Relaxed structures from a DFT study of these cases:
- a 2-atom Ru cluster on bare monoclinic WO3(001)
- a single Ru adatom on bare monoclinic WO3(001)
- a 3-atom Ru cluster on bare monoclinic WO3(001)
- a 4-atom Ru cluster on bare monoclinic WO3(001)
- a 5-atom Ru cluster on bare monoclinic WO3(001)
- a 6-atom Ru cluster on bare monoclinic WO3(001)

They can include metastable forms and reference structures, such as a clean host or a free molecule. Learned potentials proposed many of the starting structures, and made any amorphous part.

A slab (O96Ru6W32, net moment 2.5 μB), relaxed in PBEsol with the first 64 atoms held:
134
Lattice="10.4162 0 0 -0.0416 10.4161 0 0 0 34.3" pbc="T T F"
O 4.424 1.112 2
O 9.318 1.441 2.007
O 9.612 6.32 2
O 4.089 6.649 2.007
W 4.149 1.048 3.661
W 9.276 1.123 3.662
O 8.126 4.812 3.746
O 2.88 4.854 3.699
W 4.048 6.331 3.662
W 9.336 6.256 3.661
O 2.897 10.02 3.746
O 8.067 10.062 3.699
O 2.665 2.281 3.782
O 5.56 5.126 3.781
O 7.852 7.489 3.782
O 0.332 10.335 3.781
O 7.857 2.3 4.171
O 0.109 2.528 4.24
O 5.28 2.56 4.194
O 0.368 5.108 4.168
O 2.628 7.508 4.171
O 5.297 7.736 4.24
O 0.051 7.768 4.194
O 5.555 10.316 4.168
W 1.564 3.659 4.407
W 6.673 3.763 4.408
W 6.751 8.867 4.407
W 1.444 8.971 4.408
O 9.296 0.739 5.964
O 3.805 1.02 5.976
O 4.067 5.947 5.964
O 8.992 6.228 5.976
O 1.916 3.687 6.095
O 6.723 4.072 6.104
O 7.103 8.895 6.095
O 1.494 9.28 6.104
W 4.214 0.994 7.665
W 9.344 1.102 7.664
O 0.459 2.131 7.727
O 5.624 2.179 7.666
O 8.207 2.538 7.728
O 0.05 4.708 7.725
W 9.402 6.202 7.665
W 4.115 6.31 7.664
O 5.646 7.339 7.727
O 0.395 7.387 7.666
O 2.978 7.746 7.728
O 5.237 9.916 7.725
O 3.039 2.491 8.233
O 5.211 4.751 8.222
O 2.626 5.152 8.223
O 8.226 7.699 8.233
O -0.018 9.959 8.222
O 7.813 10.36 8.223
W 1.601 3.622 8.293
W 6.707 3.694 8.293
O 7.883 5.107 8.284
W 6.788 8.83 8.293
W 1.478 8.902 8.293
O 2.654 10.315 8.284
O 4.554 1.029 9.857
O 9.432 1.367 9.868
O 9.741 6.237 9.857
O 4.203 6.575 9.868
O 6.786 3.273 10.006
O 1.277 3.622 10.027
O 1.52 8.497 10.012
O 6.491 8.841 10.026
W 4.199 1.037 11.56
W 9.435 1.042 11.571
O 5.371 4.743 11.554
W 4.22 6.233 11.573
W 9.393 6.259 11.563
O 2.699 10.276 11.605
O 3.064 2.525 11.702
O 7.935 5.095 11.65
O 8.258 7.739 11.741
O 0.083 9.96 11.651
O 2.706 5.111 11.783
O 7.901 10.343 11.836
O 0.494 2.132 11.997
O 5.671 7.388 12.007
O 8.298 2.509 12.098
W 6.807 3.626 12.14
O 0.09 4.788 12.114
O 3.04 7.701 12.146
O 5.294 10.006 12.121
O 5.631 2.183 12.171
W 1.567 3.644 12.168
O 0.405 7.368 12.173
W 1.564 8.838 12.157
W 6.772 8.864 12.232
O 4.51 5.864 13.561
O 3.76 0.986 13.706
O 9.653 0.906 13.846
O 6.846 3.933 13.931
O 8.953 6.24 13.862
O 1.427 9.23 13.908
O 1.662 3.527 13.961
O 6.95 8.806 14.013
W 3.981 6.325 15.164
O 2.991 7.836 15.177
W 4.086 1.041 15.392
O 5.614 2.141 15.532
O 2.606 5.23 15.526
W 9.31 6.259 15.545
W 9.463 1.019 15.551
O 0.343 7.418 15.708
O 5.568 7.383 15.711
O 5.242 10.031 15.746
O 8.273 2.49 15.804
O 0.055 4.824 15.83
O 5.274 4.817 15.841
O 7.972 10.336 15.862
O 3.089 2.523 15.974
W 6.73 3.556 15.964
W 1.553 8.867 16.003
W 1.578 3.673 16.068
O 2.708 10.364 16.084
O 0.421 2.204 16.178
W 6.712 8.944 16.182
O 0.095 10.031 16.24
O 8.21 7.661 16.333
O 7.957 5.149 16.397
Ru 5.142 6.233 17.365
O 2.051 8.314 17.653
O 6.44 3.412 17.771
O 1.977 4.132 17.768
O 6.81 9.634 17.929
Ru 7.426 6.255 18.08
Ru 3.528 7.404 18.631
Ru 5.986 8.104 18.615
Ru 3.429 5.11 18.737
Ru 5.859 4.723 19.021

A slab (O96Ru6W32, net moment 2.4 μB), relaxed in rev-vdW-DF2 with the first 64 atoms held:
134
Lattice="10.4162 0 0 -0.0416 10.4161 0 0 0 34.3" pbc="T T F"
O 4.424 1.112 2
O 9.318 1.441 2.007
O 9.612 6.32 2
O 4.089 6.649 2.007
W 4.149 1.048 3.661
W 9.276 1.123 3.662
O 8.126 4.812 3.746
O 2.88 4.854 3.699
W 4.048 6.331 3.662
W 9.336 6.256 3.661
O 2.897 10.02 3.746
O 8.067 10.062 3.699
O 2.665 2.281 3.782
O 5.56 5.126 3.781
O 7.852 7.489 3.782
O 0.332 10.335 3.781
O 7.857 2.3 4.171
O 0.109 2.528 4.24
O 5.28 2.56 4.194
O 0.368 5.108 4.168
O 2.628 7.508 4.171
O 5.297 7.736 4.24
O 0.051 7.768 4.194
O 5.555 10.316 4.168
W 1.564 3.659 4.407
W 6.673 3.763 4.408
W 6.751 8.867 4.407
W 1.444 8.971 4.408
O 9.296 0.739 5.964
O 3.805 1.02 5.976
O 4.067 5.947 5.964
O 8.992 6.228 5.976
O 1.916 3.687 6.095
O 6.723 4.072 6.104
O 7.103 8.895 6.095
O 1.494 9.28 6.104
W 4.214 0.994 7.665
W 9.344 1.102 7.664
O 0.459 2.131 7.727
O 5.624 2.179 7.666
O 8.207 2.538 7.728
O 0.05 4.708 7.725
W 9.402 6.202 7.665
W 4.115 6.31 7.664
O 5.646 7.339 7.727
O 0.395 7.387 7.666
O 2.978 7.746 7.728
O 5.237 9.916 7.725
O 3.039 2.491 8.233
O 5.211 4.751 8.222
O 2.626 5.152 8.223
O 8.226 7.699 8.233
O -0.018 9.959 8.222
O 7.813 10.36 8.223
W 1.601 3.622 8.293
W 6.707 3.694 8.293
O 7.883 5.107 8.284
W 6.788 8.83 8.293
W 1.478 8.902 8.293
O 2.654 10.315 8.284
O 4.554 1.029 9.857
O 9.432 1.367 9.868
O 9.741 6.237 9.857
O 4.203 6.575 9.868
O 6.787 3.243 10.004
O 1.252 3.617 10.027
O 1.522 8.466 10.011
O 6.465 8.834 10.028
O 5.322 4.697 11.542
W 4.171 1.044 11.562
W 9.44 1.026 11.576
O 7.885 5.125 11.62
W 4.223 6.215 11.576
W 9.367 6.263 11.565
O 0.037 9.911 11.632
O 2.648 10.31 11.585
O 3.09 2.566 11.695
O 8.282 7.777 11.74
O 2.652 5.152 11.777
O 7.851 10.382 11.842
O 0.531 2.089 12.018
O 5.703 7.338 12.036
O 8.332 2.541 12.125
O 0.031 4.747 12.145
O 5.238 9.967 12.149
O 5.655 2.142 12.207
W 6.808 3.609 12.156
W 1.548 3.655 12.194
O 0.425 7.324 12.211
O 3.072 7.735 12.172
W 1.561 8.821 12.174
W 6.75 8.873 12.256
O 4.459 5.82 13.592
O 3.701 0.989 13.73
O 9.646 0.855 13.854
O 6.843 3.973 13.935
O 8.884 6.22 13.891
O 1.411 9.255 13.914
O 1.689 3.542 13.984
O 6.943 8.817 14.035
W 3.99 6.337 15.205
O 3.016 7.872 15.205
W 4.069 1.046 15.415
O 5.651 2.107 15.482
W 9.454 1.016 15.563
O 2.582 5.277 15.62
W 9.28 6.261 15.572
O 0.356 7.391 15.695
O 8.319 2.543 15.768
O 5.579 7.346 15.789
O 5.198 10.004 15.788
O 0.028 4.799 15.864
O 5.255 4.787 15.878
O 7.921 10.396 15.908
O 3.134 2.564 16.027
W 6.725 3.544 15.98
W 1.536 8.862 16.039
W 1.574 3.687 16.134
O 2.661 10.4 16.121
O 0.457 2.174 16.189
W 6.702 8.944 16.244
O 8.222 7.708 16.32
O 0.045 9.997 16.272
O 7.941 5.169 16.492
Ru 5.094 6.162 17.467
O 2.002 8.327 17.702
O 6.428 3.311 17.778
O 1.931 4.09 17.857
O 6.804 9.627 17.995
Ru 7.381 6.157 18.257
Ru 3.515 7.432 18.71
Ru 5.978 8.066 18.682
Ru 3.368 5.115 18.885
Ru 5.816 4.581 19.091

A slab (O96Ru6W32, net moment 0.4 μB), relaxed in PBEsol with the first 64 atoms held:
134
Lattice="10.4162 0 0 -0.0416 10.4161 0 0 0 34.3" pbc="T T F"
O 4.424 1.112 2
O 9.318 1.441 2.007
O 9.612 6.32 2
O 4.089 6.649 2.007
W 4.149 1.048 3.661
W 9.276 1.123 3.662
O 8.126 4.812 3.746
O 2.88 4.854 3.699
W 4.048 6.331 3.662
W 9.336 6.256 3.661
O 2.897 10.02 3.746
O 8.067 10.062 3.699
O 2.665 2.281 3.782
O 5.56 5.126 3.781
O 7.852 7.489 3.782
O 0.332 10.335 3.781
O 7.857 2.3 4.171
O 0.109 2.528 4.24
O 5.28 2.56 4.194
O 0.368 5.108 4.168
O 2.628 7.508 4.171
O 5.297 7.736 4.24
O 0.051 7.768 4.194
O 5.555 10.316 4.168
W 1.564 3.659 4.407
W 6.673 3.763 4.408
W 6.751 8.867 4.407
W 1.444 8.971 4.408
O 9.296 0.739 5.964
O 3.805 1.02 5.976
O 4.067 5.947 5.964
O 8.992 6.228 5.976
O 1.916 3.687 6.095
O 6.723 4.072 6.104
O 7.103 8.895 6.095
O 1.494 9.28 6.104
W 4.214 0.994 7.665
W 9.344 1.102 7.664
O 0.459 2.131 7.727
O 5.624 2.179 7.666
O 8.207 2.538 7.728
O 0.05 4.708 7.725
W 9.402 6.202 7.665
W 4.115 6.31 7.664
O 5.646 7.339 7.727
O 0.395 7.387 7.666
O 2.978 7.746 7.728
O 5.237 9.916 7.725
O 3.039 2.491 8.233
O 5.211 4.751 8.222
O 2.626 5.152 8.223
O 8.226 7.699 8.233
O -0.018 9.959 8.222
O 7.813 10.36 8.223
W 1.601 3.622 8.293
W 6.707 3.694 8.293
O 7.883 5.107 8.284
W 6.788 8.83 8.293
W 1.478 8.902 8.293
O 2.654 10.315 8.284
O 4.554 1.029 9.857
O 9.432 1.367 9.868
O 9.741 6.237 9.857
O 4.203 6.575 9.868
O 6.747 3.321 10.015
O 1.259 3.597 10.016
O 1.514 8.515 10.008
O 6.455 8.8 10.024
W 4.234 1.01 11.576
W 9.449 1.021 11.569
W 4.207 6.229 11.571
W 9.431 6.217 11.564
O 2.75 2.152 11.705
O 3.071 4.745 11.655
O 8.312 4.713 11.704
O 5.705 5.098 11.727
O 7.922 7.334 11.703
O 3.073 9.922 11.712
O 8.259 9.948 11.666
O 0.483 10.306 11.696
O 7.961 2.123 12.084
O 0.144 2.468 12.139
O 5.334 2.496 12.094
O 0.484 5.119 12.08
O 2.72 7.328 12.069
O 0.071 7.711 12.072
O 5.322 7.675 12.146
O 5.676 10.306 12.103
W 1.611 3.623 12.188
W 6.829 3.608 12.16
W 1.586 8.81 12.167
W 6.802 8.816 12.166
O 9.487 0.693 13.744
O 3.941 0.99 13.736
O 4.172 5.919 13.774
O 9.177 6.172 13.831
O 1.832 3.665 13.944
O 6.899 3.859 13.941
O 7.096 8.755 13.939
O 1.567 8.975 13.935
W 9.49 0.931 15.445
W 4.339 0.957 15.427
O 5.81 2.058 15.516
W 4.23 6.128 15.478
W 9.41 6.165 15.533
O 5.343 9.867 15.512
O 0.561 2.07 15.77
O 8.416 2.443 15.752
O 5.691 7.258 15.81
O 3.112 7.639 15.793
O 3.249 2.516 15.916
O 0.15 4.735 15.899
O 0.46 7.297 15.871
O 2.713 10.323 15.879
W 6.897 3.577 16.02
O 5.355 4.702 15.983
W 6.856 8.767 16.035
O 7.975 10.299 15.973
O 2.795 5.102 16.14
W 1.606 8.754 16.114
O 0.103 9.938 16.064
W 1.638 3.573 16.169
O 8.021 5.06 16.18
O 8.324 7.611 16.151
O 6.704 3.196 17.759
O 6.458 9.016 17.77
O 1.703 8.775 17.904
Ru 3.077 0.012 17.951
Ru 3.158 2.287 17.994
O 1.465 3.477 17.975
Ru 5.253 10.294 18.731
Ru 5.401 2.135 18.818
Ru 3.632 10.344 20.323
Ru 3.777 2.156 20.388

A slab (O96Ru6W32, net moment 0.3 μB), relaxed in rev-vdW-DF2 with the first 64 atoms held:
134
Lattice="10.4162 0 0 -0.0416 10.4161 0 0 0 34.3" pbc="T T F"
O 4.424 1.112 2
O 9.318 1.441 2.007
O 9.612 6.32 2
O 4.089 6.649 2.007
W 4.149 1.048 3.661
W 9.276 1.123 3.662
O 8.126 4.812 3.746
O 2.88 4.854 3.699
W 4.048 6.331 3.662
W 9.336 6.256 3.661
O 2.897 10.02 3.746
O 8.067 10.062 3.699
O 2.665 2.281 3.782
O 5.56 5.126 3.781
O 7.852 7.489 3.782
O 0.332 10.335 3.781
O 7.857 2.3 4.171
O 0.109 2.528 4.24
O 5.28 2.56 4.194
O 0.368 5.108 4.168
O 2.628 7.508 4.171
O 5.297 7.736 4.24
O 0.051 7.768 4.194
O 5.555 10.316 4.168
W 1.564 3.659 4.407
W 6.673 3.763 4.408
W 6.751 8.867 4.407
W 1.444 8.971 4.408
O 9.296 0.739 5.964
O 3.805 1.02 5.976
O 4.067 5.947 5.964
O 8.992 6.228 5.976
O 1.916 3.687 6.095
O 6.723 4.072 6.104
O 7.103 8.895 6.095
O 1.494 9.28 6.104
W 4.214 0.994 7.665
W 9.344 1.102 7.664
O 0.459 2.131 7.727
O 5.624 2.179 7.666
O 8.207 2.538 7.728
O 0.05 4.708 7.725
W 9.402 6.202 7.665
W 4.115 6.31 7.664
O 5.646 7.339 7.727
O 0.395 7.387 7.666
O 2.978 7.746 7.728
O 5.237 9.916 7.725
O 3.039 2.491 8.233
O 5.211 4.751 8.222
O 2.626 5.152 8.223
O 8.226 7.699 8.233
O -0.018 9.959 8.222
O 7.813 10.36 8.223
W 1.601 3.622 8.293
W 6.707 3.694 8.293
O 7.883 5.107 8.284
W 6.788 8.83 8.293
W 1.478 8.902 8.293
O 2.654 10.315 8.284
O 4.554 1.029 9.857
O 9.432 1.367 9.868
O 9.741 6.237 9.857
O 4.203 6.575 9.868
O 6.748 3.288 10.015
O 1.228 3.595 10.017
O 1.516 8.484 10.008
O 6.426 8.798 10.026
W 4.221 1.008 11.576
W 9.458 0.989 11.57
O 3.097 4.696 11.63
W 4.218 6.196 11.571
W 9.418 6.214 11.568
O 8.286 9.901 11.642
O 2.707 2.103 11.681
O 8.351 4.66 11.7
O 5.746 5.11 11.704
O 7.885 7.289 11.69
O 3.116 9.867 11.703
O 0.524 10.318 11.675
O 7.933 2.065 12.126
O 5.295 2.516 12.123
O 0.51 5.14 12.118
O 2.694 7.27 12.111
O 0.04 7.729 12.105
O 5.702 10.33 12.142
O 0.11 2.475 12.182
W 1.598 3.615 12.206
W 6.842 3.582 12.181
O 5.291 7.683 12.188
W 1.601 8.786 12.183
W 6.787 8.81 12.19
O 9.513 0.601 13.764
O 3.875 0.969 13.755
O 4.196 5.82 13.787
O 9.116 6.145 13.848
O 1.881 3.633 13.956
O 6.899 3.873 13.956
O 7.131 8.742 13.954
O 1.589 9.009 13.951
W 4.322 0.928 15.435
W 9.505 0.886 15.465
O 5.824 2.005 15.518
W 4.245 6.082 15.492
W 9.397 6.136 15.548
O 5.315 9.819 15.536
O 8.448 2.431 15.72
O 0.601 2.011 15.79
O 0.494 7.241 15.841
O 5.73 7.2 15.808
O 3.151 7.629 15.756
O 0.135 4.676 15.889
O 3.284 2.502 16.006
O 2.708 10.32 15.986
O 7.955 10.299 16.025
W 6.907 3.532 16.059
O 5.342 4.638 16.051
W 1.619 8.705 16.141
W 6.854 8.744 16.084
O 0.091 9.876 16.125
W 1.637 3.547 16.219
O 8.008 5.042 16.237
O 2.781 5.097 16.183
O 8.355 7.607 16.196
O 6.755 3.111 17.793
O 6.446 8.959 17.82
O 1.754 8.675 17.922
O 1.447 3.462 18.019
Ru 3.09 0.003 18.081
Ru 3.201 2.278 18.11
Ru 5.456 2.1 18.948
Ru 5.271 10.245 18.871
Ru 3.814 2.156 20.527
Ru 3.633 10.329 20.473
